First-principles data

Crystal	System	Method	Remark	Result
amorphous In-Ga oxide (In:Ga = 2:1)	O atom (bonded to 1 In and 2 Ga; 2.93 Å from the defect) at an O vacancy holding one H (charge +1; as H on metal; the missing O was bonded to 1 In and 2 Ga; nearest metals Ga at 2.1 Å, Ga at 2.5 Å, In at 3.1 Å, Ga at 3.2 Å and Ga at 3.6 Å)	r2SCAN meta-GGA	not checked against measurements; a learned potential made the glass; without the cell's charged background, about 0.2 eV higher per unit of positive charge; with the core hole its sign may differ	initial-state O 1s binding-energy shift (relative to its element's mean in the defect-free film) 0.55 eV; initial-state O 1s binding-energy shift (relative to the same atom without the defect) 0.11 eV
fluorine substituting for oxygen in amorphous indium gallium zinc oxide (In:Ga:Zn = 2:2:1)	for EF at the conduction band minimum and ½F2 and ½O2 reservoirs, at the oxygen site formerly bound to zinc at 1.98 and 1.99 Å and indium at 2.13 and 2.33 Å	DD-PBE0	a learned potential made the glass; not checked against measurements; one site in one model	formation energy (charge +1) -0.62 eV; formation energy (charge -1) -0.69 eV
gas-phase abstraction Ir(acac)(CO)2 + CH3 → Ir(CH3C(O)CHC(CH2)O)(CO)2 + CH4	acac: acetylacetonate	ωB97M-V//ωB97X-D3(BJ)	-	Eckart tunneling factor at the highest transition state (100 °C) 7; Eckart tunneling factor at the highest transition state (200 °C) 3.1; Eckart tunneling factor at the highest transition state (300 °C) 2.1; Eckart tunneling factor at the highest transition state (400 °C) 1.7
oxygen interstitial (O_i) in a-In-Ga-Zn-O with In:Ga:Zn = 10:1:1	in the -1 charge state, where oxygen bonds to indium atoms at 2.11, 2.15 and 2.35 Å	r2SCAN meta-GGA	a learned potential made the glass	Bader charge of that O -0.93 e
amorphous Al2O3 film surface with an areal OH density of 7.2/nm²	MoOCl4 adsorbed on a full inhibitor layer of aniline (bound by aniline + OH* → C6H6N* + H2O; 4.5 per nm²), supercell area 1.11 nm², p_gas = 10 Pa	transition-state theory on r²SCAN+rVV10	not checked against measurements; one patch of a glass that a learned potential made; the adsorbed precursor is ionized, so this holds only at about one per cell; the slab has a lower form; with estimated vibrations	log10 of the equilibrium fractional coverage by the intact molecule, ignoring reactions (400 °C) -7.5
GaN:Se (P63mc, [Se] = 2.7×10²¹ cm⁻³, 6.25% of N sites)	neutral dopants in a periodic supercell, undoped r2SCAN lattice parameters, without SOC	r2SCAN meta-GGA	not checked against measurements; its carriers are neither clearly free nor bound	shift of the valence band edge on doping (aligned at the host's cores) 0.249 eV; spectral weight kept by the valence band edge 59 %; share of the valence band edge on Se 25 %
wurtzite-structure AlN with 4.17% of its cation sites occupied by In	σ = 0, single SQS configuration, Al46In2N48	HSE06 on r²SCAN+rVV10 geometries	this method missed its lab check	calculated band gap (counting any defect levels) 5.19 eV
amorphous InGaZnO4 with one O atom replaced by N	on a threefold-coordinated O site with In neighbors at 2.05, 2.06 and 2.12 Å in the pristine host	r2SCAN meta-GGA	a learned potential made the glass; not checked against measurements, and a related check on crystals missed; a single hole may be bound too weakly; one site in one model; includes a lasting rearrangement of the glass	effective correlation energy U 0.81 eV
gaseous (SiH2O)3	name: cyclotrisiloxane	binary-encounter-Bethe (BEB) theory on Hartree-Fock orbitals with an ωB97M-V threshold	-	peak total electron-impact ionization cross section 13.1 Å²
gas-phase dissociative ionization e⁻ + InMe(NH2) → In(NH2)⁺ + CH3 + 2 e⁻	-	B2GP-PLYP-D3(BJ)//ωB97X-D3(BJ)	not checked against measurements	thermochemical threshold energy at 0 K 8.55 eV
polar orthorhombic ZrO2 doped with 12.5% Ce (cation-site basis), dopant-ordered by filling adjacent cation planes perpendicular to the Pca2_1 c axis in turn	mechanically free, Zr28Ce4O64 cell, homogeneous polarization reversal along the pathway through the tetragonal polymorph	r2SCAN meta-GGA	the same calculation in r2SCAN+rVV10 missed its lab check; real films switch at far lower fields	intrinsic coercive field from the path's steepest slope (forward) 5.2 MV/cm; intrinsic coercive field from the path's steepest slope (backward) 5.3 MV/cm
ion-pair dissociation of gaseous In(OH2) into In⁻ and H2O⁺ by electron impact	-	B2GP-PLYP-D3(BJ)//ωB97X-D3(BJ)	not checked against measurements; an atom's spin-orbit lowering may be too small	thermochemical threshold energy at 0 K 12.37 eV